DFT results

| crystal | symmetry | functional | remark | density of states within about 0.2 eV of the Fermi level [states/eV per atom] |
|---|---|---|---|---|
| lanthanum scandium germanide (La3ScGe3) | #187 | DFT (PBE) | doubtful | 0.326 |